DFT results

| Compound | Space group | Case | Method | Result |
|---|---|---|---|---|
| In2Al2PSb3 | R3m | - | GAM | formation energy 0.21 eV per atom |
| ScAg5Si | P4/mmm | on the lattice of ScPt5Si | HSE | theoretical E_gap 0.00 eV |
| AgCu2GaS4 | I-42m | - | PBEsol+D3(BJ) | density of electronic states g(E) within roughly 0.2 eV on either side of the Fermi level 0.634 states/eV per atom |
| ZrSeS4 | P2/m | - | rVV10 | formation energy -0.74 eV per atom |